crystal, symmetry, case, method, remark, result
2H-WSe2, -, "chlorine substituting for selenium (Cl_Se), 2H polytype, at the measured lattice, charge +1, atom: Se with 3 W at 2.53 Å and 1 Cl at 3.24 Å, 3.2 Å from the defect", PBEsol ΔSCF on r2SCAN geometries, "such values missed their lab check, which had only other elements", Se 3d core-level binding energy shift from the defect-free crystal 0.44 eV
non-crystalline Al2O3 on top of a single WSe2 monolayer, -, Se atom (bonded to 3 W at 2.52 Å; 1.6 Å into the monolayer WSe2 from the interface) in a stack, PBEsol ΔSCF on HSE06+D3(BJ) geometries, atoms' shifts narrowly missed their lab check; one small model of the interface, core-level Se 3d binding-energy shift (relative to the mean line inside the monolayer WSe2) 0.01 eV; initial-state part of the Se 3d shift (relative to the mean line inside the monolayer WSe2) 0.01 eV; final-state (screening) part of the Se 3d shift (relative to the mean line inside the monolayer WSe2) 0.00 eV
diamond cubic Si, Fd-3m, "Se on Si's site next to interstitial Cl, charge +1, atom: Se with 6 Si at 2.40 to 2.98 Å and 1 Cl at 2.69 Å, part of the defect", HSE06 ΔSCF on r2SCAN geometries, "such values missed their lab check, which had only other elements; one k-point can split like atoms by about 0.3 eV; less sure, as charge may have moved towards the hole", Se 3d core-level binding energy shift relative to substitutional Se on the Si site in charge state 0 0.07 eV
cubic diamond (C), -, "substitutional selenium atom (Se_C), charge 0, atom: Se with 7 C at 1.83 to 2.38 Å, part of the defect", HSE06 ΔSCF on r2SCAN geometries, "such values missed their lab check, which had only other elements", Se 3d core-level binding energy shift relative to substitutional Se on the C site in charge state +2 -5.01 eV
InGaZnO4, P2/m, "selenium substituting for oxygen (Se_O), Ga and Zn ordered in rows, charge +2, on the O site with 2 Ga at 1.90 Å and 2 Zn at 1.99 to 2.34 Å, atom: Se with 1 O at 1.84 Å, 1 Zn at 2.32 Å and 2 Ga at 2.41 to 2.42 Å, part of the defect", r2SCAN ΔSCF, "such values missed their lab check, which had only other elements", "Se 3d core-level binding energy shift relative to substitutional Se on the O site in charge state 0 2.85 eV; initial-state term of ΔEB(Se 3d) (reference: Se on the O site, defect charge 0) 2.83 eV; core-hole screening contribution to the Se 3d binding-energy shift with respect to substitutional Se_O with charge 0 0.02 eV"
ZnO, -, "selenium substituting for oxygen (Se_O), charge +2, atom: Se with 1 O at 1.94 Å and 4 Zn at 2.39 to 2.61 Å, part of the defect", r2SCAN ΔSCF, "such values missed their lab check, which had only other elements; less sure, as charge may have moved towards the hole", Se 3d core-level binding energy shift relative to substitutional Se on the O site in charge state 0 2.34 eV; core-hole screening contribution to the Se 3d binding-energy shift with respect to substitutional Se_O with charge 0 -0.23 eV